Relaxed structures from a DFT study of N(CH3)2 adsorbed on Al/Rh-terminated RhAl(110) precovered with 4.0 Cl per nm²

They can include metastable forms and reference structures, such as a clean host or a free molecule. Learned potentials proposed many of the starting structures, and made any amorphous part.

A slab (Al32C2Cl4H6NRh32), relaxed in rev-vdW-DF2 with the first 32 atoms held:
77
Lattice="10.3569 0 0 -3.4523 9.7646 0 0 0 22.5" pbc="T T F"
Rh 0.863 1.221 6
Al 3.452 1.221 6
Rh 6.042 1.221 6
Al 8.631 1.221 6
Al 0 3.662 6
Rh 2.589 3.662 6
Al 5.178 3.662 6
Rh 7.768 3.662 6
Rh -0.863 6.103 6
Al 1.726 6.103 6
Rh 4.315 6.103 6
Al 6.905 6.103 6
Al -1.726 8.544 6
Rh 0.863 8.544 6
Al 3.452 8.544 6
Rh 6.042 8.544 6
Al 0 0 8.114
Rh 2.589 0 8.114
Al 5.178 0 8.114
Rh 7.768 0 8.114
Rh -0.863 2.441 8.114
Al 1.726 2.441 8.114
Rh 4.315 2.441 8.114
Al 6.905 2.441 8.114
Al -1.726 4.882 8.114
Rh 0.863 4.882 8.114
Al 3.452 4.882 8.114
Rh 6.042 4.882 8.114
Rh -2.589 7.324 8.114
Al 0 7.324 8.114
Rh 2.589 7.324 8.114
Al 5.179 7.324 8.114
Rh 0.876 1.212 10.21
Al 3.445 1.216 10.2
Rh 6.05 1.222 10.192
Al 8.629 1.218 10.21
Al -0.002 3.668 10.244
Rh 2.577 3.672 10.204
Al 5.2 3.655 10.243
Rh 7.765 3.656 10.19
Rh -0.869 6.115 10.181
Al 1.731 6.109 10.217
Rh 4.33 6.099 10.223
Al 6.891 6.093 10.246
Rh 6.037 8.538 10.229
Rh 0.853 8.55 10.19
Al -1.728 8.535 10.261
Al 3.444 8.549 10.266
Rh 4.273 2.41 12.168
Rh 9.44 2.434 12.206
Rh 2.669 0.011 12.27
Rh 7.742 0.088 12.258
Al -1.678 4.853 12.3
Rh 5.996 4.859 12.286
Rh 0.842 4.976 12.258
Rh 7.778 7.232 12.285
Rh 2.515 7.321 12.262
Al -3.383 9.72 12.34
Al 1.646 2.503 12.4
Al 3.492 4.855 12.383
Al -0.063 7.374 12.383
Al 5.091 7.365 12.434
Al 1.78 9.751 12.377
Al 6.884 2.474 12.584
Cl 9.299 0.744 14.241
N 6.574 3.51 14.168
Cl 2.36 5.519 14.329
Cl 2.266 1.416 14.369
H 4.596 2.75 14.4
Cl 6.327 7.196 14.393
H 8.592 4.127 14.54
C 5.399 3.215 15.001
C 7.633 3.98 15.069
H 4.984 4.129 15.459
H 7.352 4.924 15.562
H 5.668 2.508 15.81
H 7.831 3.217 15.845

A slab (Al32C2Cl4H6NRh32), relaxed in rev-vdW-DF2 with the first 32 atoms held:
77
Lattice="10.3569 0 0 -3.4523 9.7646 0 0 0 22.5" pbc="T T F"
Rh 0.863 1.221 6
Al 3.452 1.221 6
Rh 6.042 1.221 6
Al 8.631 1.221 6
Al 0 3.662 6
Rh 2.589 3.662 6
Al 5.178 3.662 6
Rh 7.768 3.662 6
Rh -0.863 6.103 6
Al 1.726 6.103 6
Rh 4.315 6.103 6
Al 6.905 6.103 6
Al -1.726 8.544 6
Rh 0.863 8.544 6
Al 3.452 8.544 6
Rh 6.042 8.544 6
Al 0 0 8.114
Rh 2.589 0 8.114
Al 5.178 0 8.114
Rh 7.768 0 8.114
Rh -0.863 2.441 8.114
Al 1.726 2.441 8.114
Rh 4.315 2.441 8.114
Al 6.905 2.441 8.114
Al -1.726 4.882 8.114
Rh 0.863 4.882 8.114
Al 3.452 4.882 8.114
Rh 6.042 4.882 8.114
Rh -2.589 7.324 8.114
Al 0 7.324 8.114
Rh 2.589 7.324 8.114
Al 5.179 7.324 8.114
Rh 0.887 1.218 10.198
Al 3.459 1.232 10.24
Rh 6.04 1.209 10.181
Al 8.633 1.203 10.219
Al 0.005 3.667 10.236
Rh 2.587 3.675 10.225
Al 5.187 3.66 10.212
Rh 7.788 3.668 10.186
Rh -0.864 6.094 10.203
Rh 4.322 6.087 10.226
Al 6.911 6.089 10.246
Al -1.718 8.537 10.234
Al 3.454 8.532 10.215
Rh 6.04 8.528 10.19
Rh 0.87 8.553 10.191
Al 1.729 6.09 10.274
Rh -0.832 2.381 12.201
Rh 4.429 2.427 12.219
Rh 6.127 4.773 12.231
Rh -2.529 7.27 12.235
Rh -0.77 9.722 12.248
Rh 4.352 9.684 12.227
Al 6.99 2.373 12.312
Rh 0.869 4.766 12.317
Al 0.053 7.307 12.294
Rh 2.675 7.319 12.253
Al 6.903 9.742 12.324
Al 5.171 0.029 12.447
Al 1.771 2.411 12.447
Al 5.234 7.271 12.444
Al 3.371 4.914 12.482
Al -1.709 4.902 12.614
N -0.54 4.834 14.15
H -0.786 2.703 14.31
Cl 4.541 4.112 14.314
Cl 2.816 8.999 14.337
Cl 1.978 1.096 14.402
Cl 6.461 7.455 14.425
H -0.476 6.925 14.599
C -0.545 3.592 14.942
C -0.323 5.946 15.088
H 0.433 3.398 15.411
H 0.696 5.922 15.507
H 9.038 3.644 15.732
H -1.055 5.895 15.916

A slab (Al32C2Cl4H6NRh32), relaxed in rev-vdW-DF2 with the first 32 atoms held:
77
Lattice="10.3569 0 0 -3.4523 9.7646 0 0 0 22.5" pbc="T T F"
Rh 0.863 1.221 6
Al 3.452 1.221 6
Rh 6.042 1.221 6
Al 8.631 1.221 6
Al 0 3.662 6
Rh 2.589 3.662 6
Al 5.178 3.662 6
Rh 7.768 3.662 6
Rh -0.863 6.103 6
Al 1.726 6.103 6
Rh 4.315 6.103 6
Al 6.905 6.103 6
Al -1.726 8.544 6
Rh 0.863 8.544 6
Al 3.452 8.544 6
Rh 6.042 8.544 6
Al 0 0 8.114
Rh 2.589 0 8.114
Al 5.178 0 8.114
Rh 7.768 0 8.114
Rh -0.863 2.441 8.114
Al 1.726 2.441 8.114
Rh 4.315 2.441 8.114
Al 6.905 2.441 8.114
Al -1.726 4.882 8.114
Rh 0.863 4.882 8.114
Al 3.452 4.882 8.114
Rh 6.042 4.882 8.114
Rh -2.589 7.324 8.114
Al 0 7.324 8.114
Rh 2.589 7.324 8.114
Al 5.179 7.324 8.114
Rh 0.868 1.218 10.205
Al 3.44 1.207 10.238
Rh 6.04 1.225 10.215
Al 8.63 1.227 10.225
Al -0.001 3.66 10.204
Rh 2.57 3.661 10.2
Al 5.175 3.662 10.23
Rh 7.736 3.669 10.191
Rh -0.846 6.108 10.183
Rh 4.316 6.108 10.189
Al -1.725 8.541 10.211
Rh 0.869 8.54 10.238
Al 3.448 8.56 10.243
Rh 6.041 8.552 10.199
Al 1.733 6.108 10.261
Al 6.884 6.104 10.256
Rh 7.742 0.075 12.226
Rh 4.262 2.454 12.212
Rh 9.451 2.508 12.168
Rh 7.734 7.373 12.23
Rh 0.762 4.885 12.255
Al 3.393 4.913 12.328
Rh 5.921 4.861 12.321
Al 8.569 4.937 12.265
Rh 2.689 7.331 12.289
Rh -0.952 9.744 12.251
Al 10.333 0.026 12.437
Al 5.116 0.053 12.435
Al 0.05 7.263 12.407
Al 5.221 7.299 12.376
Al 1.743 2.386 12.476
Al 6.92 2.476 12.553
N 6.492 3.546 14.112
H 4.554 2.616 14.28
Cl -1.093 8.071 14.28
Cl 9.246 0.356 14.427
Cl 1.151 3.551 14.408
Cl 2.241 8.708 14.4
H 8.462 4.261 14.55
C 5.321 3.138 14.909
C 7.49 4.088 15.047
H 4.821 4.003 15.376
H 7.151 5.039 15.49
H 5.619 2.422 15.699
H 7.687 3.361 15.857

A slab (Al32C2Cl4H6NRh32), relaxed in rev-vdW-DF2 with the first 32 atoms held:
77
Lattice="10.3569 0 0 -3.4523 9.7646 0 0 0 22.5" pbc="T T F"
Rh 0.863 1.221 6
Al 3.452 1.221 6
Rh 6.042 1.221 6
Al 8.631 1.221 6
Al 0 3.662 6
Rh 2.589 3.662 6
Al 5.178 3.662 6
Rh 7.768 3.662 6
Rh -0.863 6.103 6
Al 1.726 6.103 6
Rh 4.315 6.103 6
Al 6.905 6.103 6
Al -1.726 8.544 6
Rh 0.863 8.544 6
Al 3.452 8.544 6
Rh 6.042 8.544 6
Al 0 0 8.114
Rh 2.589 0 8.114
Al 5.178 0 8.114
Rh 7.768 0 8.114
Rh -0.863 2.441 8.114
Al 1.726 2.441 8.114
Rh 4.315 2.441 8.114
Al 6.905 2.441 8.114
Al -1.726 4.882 8.114
Rh 0.863 4.882 8.114
Al 3.452 4.882 8.114
Rh 6.042 4.882 8.114
Rh -2.589 7.324 8.114
Al 0 7.324 8.114
Rh 2.589 7.324 8.114
Al 5.179 7.324 8.114
Rh 0.866 1.218 10.216
Al 3.455 1.223 10.211
Rh 6.046 1.226 10.187
Al 8.622 1.227 10.223
Rh 2.583 3.665 10.21
Rh 7.764 3.655 10.187
Rh -0.863 6.106 10.182
Al 1.726 6.103 10.216
Rh 4.31 6.108 10.21
Al 6.903 6.1 10.21
Rh 0.861 8.543 10.182
Rh 6.045 8.542 10.216
Al 5.205 3.643 10.262
Al -0.016 3.667 10.261
Al -1.716 8.537 10.262
Al 3.443 8.557 10.26
Rh 4.316 2.381 12.227
Rh 6.098 4.902 12.226
Rh 2.681 0.018 12.259
Rh 7.759 0.081 12.251
Rh 9.414 2.422 12.252
Al 3.545 4.817 12.346
Rh 0.848 4.971 12.262
Rh 7.782 7.231 12.259
Rh 2.501 7.308 12.261
Al 1.618 2.517 12.36
Al -1.671 4.818 12.354
Al -0.072 7.374 12.388
Al 5.071 7.401 12.359
Al -3.343 9.687 12.351
Al 1.805 9.734 12.352
Al 6.826 2.495 12.873
Cl 9.462 0.636 14.28
Cl 2.656 1.721 14.277
Cl 2.483 5.569 14.275
Cl 6.166 6.693 14.277
N 6.758 2.535 14.723
H 5.601 0.777 14.931
H 7.965 4.259 14.939
C 6.078 1.556 15.546
C 7.416 3.526 15.551
H 6.792 1.054 16.229
H 5.29 2.023 16.168
H 8.144 3.045 16.234
H 6.691 4.085 16.173

A slab (Al32C2Cl4H6NRh32), relaxed in rev-vdW-DF2 with the first 32 atoms held:
77
Lattice="10.3569 0 0 -3.4523 9.7646 0 0 0 22.5" pbc="T T F"
Rh 0.863 1.221 6
Al 3.452 1.221 6
Rh 6.042 1.221 6
Al 8.631 1.221 6
Al 0 3.662 6
Rh 2.589 3.662 6
Al 5.178 3.662 6
Rh 7.768 3.662 6
Rh -0.863 6.103 6
Al 1.726 6.103 6
Rh 4.315 6.103 6
Al 6.905 6.103 6
Al -1.726 8.544 6
Rh 0.863 8.544 6
Al 3.452 8.544 6
Rh 6.042 8.544 6
Al 0 0 8.114
Rh 2.589 0 8.114
Al 5.178 0 8.114
Rh 7.768 0 8.114
Rh -0.863 2.441 8.114
Al 1.726 2.441 8.114
Rh 4.315 2.441 8.114
Al 6.905 2.441 8.114
Al -1.726 4.882 8.114
Rh 0.863 4.882 8.114
Al 3.452 4.882 8.114
Rh 6.042 4.882 8.114
Rh -2.589 7.324 8.114
Al 0 7.324 8.114
Rh 2.589 7.324 8.114
Al 5.179 7.324 8.114
Rh 0.869 1.228 10.197
Al 3.442 1.216 10.237
Al 0.002 3.667 10.22
Rh 2.577 3.669 10.21
Al 5.184 3.655 10.234
Rh 7.765 3.65 10.203
Rh -0.87 6.121 10.178
Al 1.734 6.1 10.214
Rh 4.331 6.089 10.199
Al -1.733 8.545 10.207
Rh 0.863 8.549 10.2
Al 3.443 8.548 10.23
Rh 6.023 8.552 10.182
Rh 6.047 1.227 10.255
Al 8.621 1.226 10.265
Al 6.889 6.101 10.26
Rh -0.894 2.529 12.242
Rh 4.244 2.458 12.222
Rh 0.79 4.955 12.207
Rh 2.555 7.334 12.194
Rh 7.726 7.388 12.246
Rh -0.957 9.745 12.238
Al 10.294 0.043 12.328
Rh 5.948 4.858 12.306
Al 8.589 4.944 12.283
Rh 4.349 9.676 12.284
Al 5.107 0.035 12.416
Al 3.439 4.88 12.416
Al 0.011 7.32 12.391
Al 5.199 7.268 12.385
Al 1.728 2.4 12.476
Al 6.959 2.46 12.558
N 6.459 3.52 14.104
H 4.509 2.59 14.237
Cl -0.982 8.133 14.332
Cl 0.453 2.401 14.429
Cl 2.363 5.526 14.356
Cl 2.896 9.676 14.4
H 8.406 4.252 14.599
C 5.263 3.132 14.871
C 7.427 4.061 15.071
H 4.754 4.007 15.306
H 7.062 5.003 15.513
H 5.531 2.423 15.675
H 7.608 3.329 15.879

A slab (Al32Cl4Rh32), relaxed in rev-vdW-DF2 with the first 32 atoms held:
68
Lattice="10.3569 0 0 -3.4523 9.7646 0 0 0 22.5" pbc="T T F"
Rh 0.863 1.221 6
Al 3.452 1.221 6
Rh 6.042 1.221 6
Al 8.631 1.221 6
Al 0 3.662 6
Rh 2.589 3.662 6
Al 5.178 3.662 6
Rh 7.768 3.662 6
Rh -0.863 6.103 6
Al 1.726 6.103 6
Rh 4.315 6.103 6
Al 6.905 6.103 6
Al -1.726 8.544 6
Rh 0.863 8.544 6
Al 3.452 8.544 6
Rh 6.042 8.544 6
Al 0 0 8.114
Rh 2.589 0 8.114
Al 5.178 0 8.114
Rh 7.768 0 8.114
Rh -0.863 2.441 8.114
Al 1.726 2.441 8.114
Rh 4.315 2.441 8.114
Al 6.905 2.441 8.114
Al -1.726 4.882 8.114
Rh 0.863 4.882 8.114
Al 3.452 4.882 8.114
Rh 6.042 4.882 8.114
Rh -2.589 7.324 8.114
Al 0 7.324 8.114
Rh 2.589 7.324 8.114
Al 5.179 7.324 8.114
Rh 0.885 1.219 10.206
Al 3.454 1.229 10.249
Rh 6.04 1.209 10.185
Al 8.639 1.208 10.226
Al 0.008 3.662 10.219
Rh 2.6 3.659 10.222
Al 5.183 3.657 10.216
Rh 7.772 3.661 10.163
Rh -0.867 6.111 10.184
Al 1.733 6.109 10.247
Rh 4.322 6.087 10.225
Al 6.913 6.089 10.249
Al 3.459 8.538 10.219
Rh 6.06 8.52 10.207
Rh 0.865 8.551 10.207
Al -1.713 8.537 10.259
Rh -0.841 2.433 12.215
Rh 4.428 2.424 12.226
Rh 6.122 4.771 12.232
Rh 0.862 4.862 12.233
Rh 4.367 9.702 12.226
Al 0.004 0.003 12.345
Al 6.992 2.37 12.343
Rh -2.501 7.227 12.282
Rh 2.691 7.322 12.259
Rh -0.779 9.732 12.266
Al 5.168 0.03 12.444
Al -1.685 4.828 12.408
Al 0.054 7.3 12.39
Al 5.24 7.275 12.436
Al 1.713 2.457 12.498
Al 3.381 4.92 12.475
Cl 4.535 4.116 14.302
Cl 2.821 8.954 14.308
Cl 2.001 1.151 14.409
Cl 6.47 7.473 14.4
